First-principles data

ScHfRhCo (F-43m, No. 216), (110) surface, 4.5 Å film by DFT-r2SCAN → E_surf 1.83 J m-2
FeNi5 (Cmmm, No. 65), (010) surface, 10.4 Å film by HSEsol (remark: doubtful: it includes the strain energy of another functional's geometry) → E_surf 2.70 J m-2
Ni3Sn2 (R-3m, No. 166), (10-11) surface, 4.4 Å film by DFT-PBEsol → E_surf 1.30 J m-2
Zr2RhAu6 (C2/m, No. 12), (001) surface, 12.5 Å film by DFT-PBEsol → E_surf 1.73 J m-2
Po (R-3m), (0001) surface, 12.6 Å film by PET-MAD-S 1.6 (machine-learned potential) → E_surf 0.42 J m-2
Mn2Fe4Co (R3m), (11-20) surface, 3.6 Å film by DFT-r2SCAN → E_surf 2.12 J m-2
Cu2HgGeSe2Te2 (Fmm2, No. 42), (110) surface, 6.0 Å film by HSE12 (remark: doubtful: it includes the strain energy of another functional's geometry) → E_surf 0.44 J m-2
Li3ClI2 (Imm2), (100) surface, 8.6 Å film by DFT-HSE06 → E_surf 0.12 J m-2
Ti4Mo (I4/m), (100) surface, 7.2 Å film by DFT-r2SCAN → E_surf 2.40 J m-2
Ta5Ru6Cu (Immm, No. 71), (001) surface, 13.1 Å film by DFT-HSE06 (remark: doubtful: it includes the strain energy of another functional's geometry) → E_surf 2.75 J m-2
InAuCuBi (P3m1), (11-20) surface, 4.3 Å film by rev-vdW-DF2 (remark: doubtful: it includes the strain energy of another functional's geometry) → E_surf 0.74 J m-2
Cs2AgCl (Cmcm, No. 63), (001) surface, 9.8 Å film by AM05 (remark: doubtful: it includes the strain energy of another functional's geometry) → E_surf 0.23 J m-2